bare Ru(0001), reaction Ru(chd)(CO)3 → Ru(chd)(CO)3* (between the inhibitors; Ru(chd)(CO)3 = tricarbonyl(1,3-cyclohexadiene)ruthenium) at a full inhibitor layer of trimethoxy(propyl)silane (bound by Si(nPr)(OMe)3 → SiC6H15O3* + ½ H2; 1.9 per nm²), 1.57 nm² cell, gas at 10 Pa by transition-state theory on r²SCAN+rVV10 (remark: not checked against measurements; from a constrained structure, not a true saddle; the inhibitors move aside, over an unknown barrier; the top may be a constrained point on the way into the layer; with estimated vibrations) => log10 of the prefactor of the reaction from the adsorbed state in s⁻¹ (250 °C) 12.1, log10 of the rate constant of the reaction from the adsorbed state in s⁻¹ (250 °C) -0.6
bare tungsten(110), reaction HfCp(NMe2)3 → Hf(C5H5)(NMe2)2* + NMe2* (HfCp(NMe2)3 = (cyclopentadienyl)tris(dimethylamido)hafnium) at a full inhibitor layer of benzaldehyde (bound by benzaldehyde → C7H5O* + ½ H2; 2.0 per nm²), surface cell area 1.48 nm², p = 10 Pa by transition-state theory on r²SCAN+rVV10 (remark: not checked against measurements; from a constrained structure, not a true saddle; the inhibitors move aside, over an unknown barrier; with estimated vibrations) => log10 of the prefactor of the reaction from the adsorbed state in s⁻¹ (250 °C) 8.2, log10 of the rate constant of the reaction from the adsorbed state in s⁻¹ (250 °C) -22.9
bare copper(111), reaction [C6H6N]* + TaCl5 → Cl* + [C6H6N]TaCl4 at a full inhibitor layer of aniline (bound by aniline → C6H6N* + ½ H2; 5.4 per nm²), surface cell area 1.48 nm², p = 10 Pa by transition-state theory on r²SCAN+rVV10 (remark: not checked against measurements; a lower path may exist; an inhibitor lifts off the surface, over an unknown barrier; from a constrained structure, not a true saddle; the top may be a constrained point on the way into the layer; with estimated vibrations) => log10 of the prefactor of the reaction from the adsorbed state in s⁻¹ (400 °C) 12.8, log10 of the rate constant of the reaction from the adsorbed state in s⁻¹ (400 °C) -35.1
bare TiN(100), reaction [C5H4N]* + Ru(EtCp)(dmpd) → dmpd* + [C5H4N]Ru(EtCp)* (Ru(EtCp)(dmpd) = (2,4-dimethylpentadienyl)(ethylcyclopentadienyl)ruthenium) at a full inhibitor layer of pyridine (bound by pyridine → C5H4N* + ½ H2; 4.5 per nm²), less one molecule per cell,, 1.78 nm² cell, gas at 10 Pa by transition-state theory on r²SCAN+rVV10 (remark: not checked against measurements; a structure isn't fully relaxed; from a constrained structure, not a true saddle; its electronic state is in doubt; with estimated vibrations) => log10 of the prefactor of the reaction from the adsorbed state in s⁻¹ (250 °C) 13.6, log10 of the rate constant of the reaction from the adsorbed state in s⁻¹ (250 °C) -52.3
beta-Si3N4 (0001) with 6.0 OH and 6.0 NH groups per nm², reaction aniline → NHPh* + H* (by N-H scission, opening one of the surface's Si-N bonds), surface cell area 1.50 nm², p = 10 Pa by transition-state theory on r²SCAN+rVV10 (remark: this method missed its lab check on sticking probabilities; the slab has a lower form; with estimated vibrations) => log10 of the prefactor of the reaction from the adsorbed state in s⁻¹ (250 °C) 11.7, log10 of the rate constant of the reaction from the adsorbed state in s⁻¹ (250 °C) -14.8
amorphous SiO2 with 4.1 OH/nm², reaction O-H* + MoCl5 → O-MoCl4* + HCl at a full inhibitor layer of methanesulfonic acid (bound by MeSO3H + OH* → CH3SO3* + H2O; 3.4 per nm²), less one molecule per cell,, surface cell area 1.45 nm², p = 10 Pa by transition-state theory on r²SCAN+rVV10 (remark: not checked against measurements; an unconfirmed saddle; one patch of a glass that a learned potential made; the slab has a lower form; with estimated vibrations) => log10 of the prefactor of the reaction from the adsorbed state in s⁻¹ (400 °C) 13.2, log10 of the rate constant of the reaction from the adsorbed state in s⁻¹ (400 °C) -0.5
bare molybdenum(110), reaction MoO2Cl2 → MoO2Cl2* (between the inhibitors) at a full inhibitor layer of C6H6 (bound by C6H6 → C6H5* + ½ H2; 2.6 per nm²), surface cell area 1.54 nm², p = 10 Pa by transition-state theory on r²SCAN+rVV10 (remark: not checked against measurements; from a constrained structure, not a true saddle; the inhibitors move aside, over an unknown barrier; the top may be a constrained point on the way into the layer; with estimated vibrations) => log10 of the prefactor of the reaction from the adsorbed state in s⁻¹ (400 °C) 13.6, log10 of the rate constant of the reaction from the adsorbed state in s⁻¹ (400 °C) 8.2
native oxide of tungsten, modeled as amorphous WO3 with 4.1 OH per nm², reaction O-H* + HfCp2Me2 → O-Hf(C5H5)Me2* + CpH (HfCp2Me2 = bis(cyclopentadienyl)dimethylhafnium), surface cell area 1.46 nm², p = 10 Pa by transition-state theory on r²SCAN+rVV10 (remark: this method missed its lab check on sticking probabilities; a higher saddle may lie on the way; an unconfirmed saddle; one patch of a glass that a learned potential made; with estimated vibrations) => log10 of the prefactor of the reaction from the adsorbed state in s⁻¹ (250 °C) 11.9, log10 of the rate constant of the reaction from the adsorbed state in s⁻¹ (250 °C) 0.9
amorphous Al2O3 with 7.2 OH/nm², reaction [C6H5N]H* + AlMe3 → [C6H5N]AlMe2* + CH4 (AlMe3 = trimethylaluminium) at a full inhibitor layer of aniline (bound by aniline + OH* → C6H6N* + H2O; 4.5 per nm²), surface cell area 1.11 nm², p = 10 Pa by transition-state theory on r²SCAN+rVV10 (remark: not checked against measurements; one patch of a glass that a learned potential made; the slab has a lower form; with estimated vibrations) => log10 of the prefactor of the reaction from the adsorbed state in s⁻¹ (250 °C) 13.1, log10 of the rate constant of the reaction from the adsorbed state in s⁻¹ (250 °C) -6.2
bare platinum(111), reaction Ru(tmm)(CO)3 → Ru(tmm)(CO)2* + CO* (Ru(tmm)(CO)3 = tricarbonyl(trimethylenemethane)ruthenium), surface cell area 1.07 nm², p = 10 Pa by transition-state theory on r²SCAN+rVV10 (remark: this method missed its lab check on sticking probabilities; its electronic state is in doubt; the adsorbed molecule has a nearly broken bond) => log10 of the prefactor of the reaction from the adsorbed state in s⁻¹ (250 °C) 13.4, log10 of the rate constant of the reaction from the adsorbed state in s⁻¹ (250 °C) 10.9
Cu2O(100) with a bridging OH density of 5.6 nm⁻², as a model of the native oxide on Cu, reaction C3H9Si* + H2O → C3H10OSi + H* at a full inhibitor layer of (dimethylamino)trimethylsilane (bound by SiMe3(NMe2) + H* → SiC3H9* + C2H7N; 2.8 per nm²), surface cell area 1.43 nm², p = 10 Pa by transition-state theory on r²SCAN+rVV10 (remark: this method missed its lab check on layers' densities and losses; with estimated vibrations) => log10 of the prefactor of the reaction from the adsorbed state in s⁻¹ (250 °C) 15.2, log10 of the rate constant of the reaction from the adsorbed state in s⁻¹ (250 °C) 1.4
amorphous HfO2 with 6.7 OH/nm², reaction O-H* + Hf(MeCp)2Me2 → O-Hf(MeCp)Me2* + MeCpH (Hf(MeCp)2Me2 = dimethylbis(methylcyclopentadienyl)hafnium) at a full inhibitor layer of butanethiol (bound by BuSH + OH* → C4H9S* + H2O; 3.3 per nm²), surface cell area 1.19 nm², p = 10 Pa by transition-state theory on r²SCAN+rVV10 (remark: not checked against measurements; a higher saddle may lie on the way; a surface atom is drawn up, over an unknown barrier; an unconfirmed saddle; one patch of a glass that a learned potential made; with estimated vibrations) => log10 of the prefactor of the reaction from the adsorbed state in s⁻¹ (250 °C) 11.9, log10 of the rate constant of the reaction from the adsorbed state in s⁻¹ (250 °C) -16.8
hydroxylated m-ZrO2(-111) with 4.5 bridging OH/nm², reaction Mo(CO)6 → MoC6O6* (in which its C bonds to the surface's O), surface cell area 1.33 nm², p = 10 Pa by transition-state theory on r²SCAN+rVV10 (remark: this method missed its lab check on sticking probabilities; with estimated vibrations) => log10 of the prefactor of the reaction from the adsorbed state in s⁻¹ (250 °C) 12.6, log10 of the rate constant of the reaction from the adsorbed state in s⁻¹ (250 °C) 4.9
Si(100)-(2×1), with one H on each dimer atom, reaction Si-H* + Hf(MeCp)2Me(OMe) → Si-Hf(MeCp)2Me* + MeOH (Hf(MeCp)2Me(OMe) = methoxo(methyl)bis(methylcyclopentadienyl)hafnium), 1.18 nm² cell, gas at 10 Pa by transition-state theory on r²SCAN+rVV10 (remark: this method missed its lab check on sticking probabilities; a lower path may exist; the saddle may be that of another motion; with estimated vibrations) => log10 of the prefactor of the reaction from the adsorbed state in s⁻¹ (250 °C) 11.6, log10 of the rate constant of the reaction from the adsorbed state in s⁻¹ (250 °C) -2.8
amorphous Ta2O5 with 4.7 OH/nm², reaction C3H9Si* + H2O → C3H10OSi + H* at a full inhibitor layer of (dimethylamino)trimethylsilane (bound by SiMe3(NMe2) + H* → SiC3H9* + C2H7N; 3.9 per nm²), surface cell area 1.27 nm², p = 10 Pa by transition-state theory on r²SCAN+rVV10 (remark: this method missed its lab check on layers' densities and losses; a higher saddle may lie on the way; one patch of a glass that a learned potential made; the slab has a lower form; with estimated vibrations) => log10 of the prefactor of the reaction from the adsorbed state in s⁻¹ (250 °C) 13.3, log10 of the rate constant of the reaction from the adsorbed state in s⁻¹ (250 °C) -3.6
amorphous TiO2 with 4.1 OH/nm², reaction [C2H3O2]* + HfCl4 → Cl* + [C2H3O2]HfCl3* at a full inhibitor layer of acetic acid (bound by AcOH + OH* → C2H3O2* + H2O; 4.1 per nm²), less one molecule per cell,, surface cell area 1.46 nm², p = 10 Pa by transition-state theory on r²SCAN+rVV10 (remark: not checked against measurements; one patch of a glass that a learned potential made; with estimated vibrations) => log10 of the prefactor of the reaction from the adsorbed state in s⁻¹ (250 °C) 13.1, log10 of the rate constant of the reaction from the adsorbed state in s⁻¹ (250 °C) 4.5
a-Si2N2O with NH2, OH and NH surface densities of 1.7, 3.4 and 3.4 nm⁻², reaction O-H* + MoOCl4 → O-MoCl4(OH)*, surface cell area 1.18 nm², p = 10 Pa by transition-state theory on r²SCAN+rVV10 (remark: this method missed its lab check on sticking probabilities; a higher saddle may lie on the way; its edge-sharing tetrahedra may be unusually reactive; one patch of a glass that a learned potential made; the slab has a lower form; with estimated vibrations) => log10 of the prefactor of the reaction from the adsorbed state in s⁻¹ (250 °C) 11.6, log10 of the rate constant of the reaction from the adsorbed state in s⁻¹ (250 °C) 5.5
bare cobalt(0001), reaction Ru(tmm)(CO)3 → Ru(tmm)(CO)2* + CO* (Ru(tmm)(CO)3 = tricarbonyl(trimethylenemethane)ruthenium) at a full inhibitor layer of acetylacetone (enol) (bound by Hacac → C5H7O2* + ½ H2; 2.7 per nm²), less one molecule per cell,, surface cell area 1.47 nm², p = 10 Pa by transition-state theory on r²SCAN+rVV10 (remark: not checked against measurements; a higher saddle may lie on the way; from a constrained structure, not a true saddle; with estimated vibrations) => log10 of the prefactor of the reaction from the adsorbed state in s⁻¹ (250 °C) 13.1, log10 of the rate constant of the reaction from the adsorbed state in s⁻¹ (250 °C) 7.3